First-principles data

According to r²SCAN, Bi<sub>2</sub>MgTiO<sub>6</sub> (bismuth magnesium titanate) (P2<sub>1</sub>/c, #14) has a magnetic moment of 0.00 μB per atom.
At the r2SCANh level, Sc<sub>2</sub>GeTe<sub>4</sub> (R-3m, #166) shows a magnetic moment of 0.00 μB per atom.
At the r2SCAN+rVV10 level, AuIn<sub>3</sub>O<sub>6</sub> (C2/m, #12) shows a magnetic moment of 0.00 μB per atom.
According to GGA-PBEsol, La<sub>2</sub>InN (Cmcm, #63) has a magnetic moment of 0.00 μB per atom.
At the r2SCAN+rVV10 level, Li<sub>2</sub>ZnSiS<sub>4</sub> (I-4, #82) shows a magnetic moment of 0.00 μB per atom.
According to r2SCAN+rVV10, Cu2ZnGeTeS3 (Cm) has a magnetic moment of 0.00 μB per atom.
According to r²SCAN, Sc4Ir2In5 (P2/m) has a magnetic moment of 0.00 μB per atom.
At the r²SCAN level, Sr<sub>2</sub>Pd<sub>4</sub>P<sub>3</sub> (I-4m2, #119) shows a magnetic moment of 0.00 μB per atom.
According to r2SCAN+rVV10, La<sub>2</sub>Ni<sub>2</sub>Te (P-6m2, #187) has a magnetic moment of 0.00 μB per atom.
According to HSE06+D3, MgBr<sub>2</sub> (magnesium bromide) (Ibam, #72) has a magnetic moment of 0.00 μB per atom.
According to r²SCAN, Pr<sub>3</sub>Rh<sub>2</sub>Sn<sub>7</sub> (Cmmm, #65) (remark: 4f moments left out) has a magnetic moment of 0.00 μB per atom.
At the r2SCAN+U level, SrCu3O4 (Pm-3n) shows a magnetic moment of 0.00 μB per atom.